DFT results

r2SCAN+rVV10 predicts that tetragonal Y2CuO2I3 (P4/nmm) has a net magnetic moment μ of 0.00 μB/atom. r2SCAN meta-GGA predicts that Cs5Mo4O13(OH)3 (R3) has a mass per unit volume of 3.60 g/cc, an energy relative to competing phases of 75 meV atom⁻¹ and a cohesive energy of the solid of 4.79 eV atom⁻¹. r2SCAN meta-GGA gives monoclinic LiAl3O(BO4)(BO3) (P2_1/m) a net magnetic moment μ of 0.00 μB/atom. PET-MAD corrected by r2SCAN+rVV10, by classical dynamics predicts that orthorhombic Na3YCl6 (Fddd) (element: Na, temperature: 600, vacancies: 2) (remark: the mean slope of a curved Arrhenius plot) has a Na diffusion activation energy Ea (2% of Na sites vacant, MD with a DFT-corrected MLIP) of 0.47 eV.